Computed values

| formula | space group | system | method | remark | result |
|---|---|---|---|---|---|
| Cu4ZnPb | No. 2 | - | GGA-PBEsol | - | density of states N(E) averaged over approximately EF ± 0.2 eV 0.286 states/eV per atom |
| CFN | No. 59 | at 1.5 GPa | HSE06+D3 | - | V/N 15.0 Å3/atom |
| Sr2CrTaO6 | No. 225 | AFM, alternating (111) planes | r²SCAN | - | mass per unit volume 6.789 g/cm^3; average nearest-neighbor distance ⟨dNN⟩ 2.137 Å |
| K2CdCl2Br2 | No. 139 | - | TASK | - | effective mass of electrons 0.58 m₀ |
| TiNbPd4 | No. 12 | - | GGA-PBEsol | - | min. optical phonon freq. at Γ (imag. as negative) 101.1 cm-1 |
| MnPtCoGe | F-43m | - | GGA-PBEsol | - | net spin moment 1.34 μB per atom |
| MnC18N5H16O4 | P-1 | +4.5% uniaxial strain along [001], other dimensions held | rVV10 | - | net spin moment 0.09 μB per atom |
| RuPtAgAl | No. 216 | - | PET-OMat-S (machine-learned potential) | - | heat of formation -0.03 eV per atom |
| ScTaRuIn | No. 99 | - | GGA-PBEsol | - | density of states N(E) averaged over approximately EF ± 0.2 eV 0.764 states/eV per atom; average Fermi velocity 2.382 10⁵ m/s |
| LiVSe2 | No. 160 | (0001)-plane biaxial strain: -0.75% | r²SCAN | - | orientationally averaged effective hole mass (harmonic average) 1.296 m₀; energy difference ΔE with respect to the unstrained lattice 1.092 meV/atom; mean in-plane stress σ∥ (positive = tensile) -1.387 GPa |
| Hf8NiCo3 | No. 123 | (001)-plane biaxial strain: +1.5% | GGA-PBEsol | - | net spin moment 0.09 μB per atom |
| Mg2CdI6 | No. 12 | - | r2SCAN+rVV10 | doubtful | orientationally averaged effective hole mass (harmonic average) 0.767 m₀ |
| LaNi2Al2 | No. 129 | - | r²SCAN | - | mass per unit volume 5.868 g/cm^3; average nearest-neighbor distance ⟨dNN⟩ 2.580 Å; lattice parameter a 4.267 Å; unit cell dimension c 9.644 Å; mean first-shell distance ⟨R⟩ for the Ni site 2.443 Å |
| AgIn3Sb2Te2 | P-4m2 | - | vdW-DF-C09 | without LO-TO splitting | highest Γ-point phonon frequency 183 cm-1 |
| NiZrGeAs | No. 129 | at 4 GPa | GGA-PBEsol | - | V/N 15.3 Å3/atom |
| wolframite-type magnesium tungsten oxide | - | (001)-plane biaxial strain: -0.5% | BLYP | doubtful | orientationally averaged effective hole mass (harmonic average) 3.917 m₀ |